crystal & space group & case & theory & remark & highest zone-center phonon [cm⁻¹] \\
\hline
intermetallic CaAg2In & Fm-3m & under an applied pressure of 6 GPa & LDA & without LO-TO splitting & 237 \\
Ag2 Mg1 Si1 Te4 & I-42m & -1% isotropic strain within the (100) plane & GGA-PBEsol & without LO-TO splitting & 347 \\